At the r²SCAN+rVV10 level, a (11-20) slab of Pd2NiAu (space group R-3m, rhombohedral) (8.3 Å film) shows a total magnetic moment per atom of 0.4 Bohr magnetons per atom.

According to HSEsol, a neutral Fe vacancy in CsFeF4 (space group P4/nmm, tetragonal) (24-atom cell) (remark: not the ground state) has a theoretical maximum bandgap in the neighbourhood of the Fermi energy of 2.040 eV, a theoretical E_gap (HOMO-LUMO) of 2.040 eV, a total spin moment ms of the cell of 14 μB and a maximum spin magnetic moment on a single atom of 4.365 μB.

According to r²SCAN, monazite-type BiPO4 (space group P21/c) has a formation energy of -2.1 eV/atom. As measured, it has a formation enthalpy of -1173 kJ/mol (monoclinic).

According to PBEsol+DMFT, a neutral Co vacancy in TiNbMoCo (space group F-43m, cubic) (32-atom cell) has a maximum dynamically screened moment of a d shell in the paramagnetic state of 0.278 μB and an instantaneous d-shell moment (maximum over sites) of 1.741 μB.

At the r²SCAN level, CaMg5Pt6 (space group Cmmm, orthorhombic) shows a length of lattice vector a of 4.264 angstrom, a length of lattice vector b of 12.82 angstrom and a unit cell dimension c of 7.143 angstrom.

According to r²SCAN+SOC, Y substituting for Zr (site 2 of 3) in Zr3TiSb2As2 (space group P3m1, trigonal) (1 in 12) (remark: doubtful: it includes the strain energy of another functional's geometry) has a substitution energy E_sub of -0.5 eV.

At the HSEsol level, a (11-20) slab of CdIn4Sb4S (space group R3m, rhombohedral) (4.5 Å film) shows an ionization potential of 5.3 eV.

At the GGA-PBEsol level, a (1 1 0) slab of Ca3Ir2B (space group C2/c, monoclinic) (12.2 Å film) shows a vacuum work function of 3.0 eV.